formula; space group; functional; remark; result
triclinic HgAsF4; #2; r2SCAN+rVV10, harmonic; -; "lowest zone-center optical phonon frequency from r2SCAN (imaginary modes shown as negative) 41 1/cm; highest q = 0 phonon frequency from the analytic part of the r2SCAN dynamical matrix 645 1/cm; ω_min at cell-doubling q-points (r2SCAN, negative if imaginary) 14 1/cm; largest imaginary phonon frequency (r2SCAN, given as negative, 0 if none) 0 1/cm; highest phonon frequency calculated with r2SCAN 677 1/cm; r2SCAN phonon frequency averaged over all modes 239 1/cm"
cubic BaPtAs; -; r2SCAN+rVV10; -; B0 81 GPa
monoclinic Ca6Al2O(111); #12; r2SCAN meta-GGA; perhaps lowered by a distortion; surface formation energy 0.60 J/m²
monoclinic Mo2As3P; #8; DFT (PBEsol); -; "G 104 GPa; Young's modulus 259 GPa"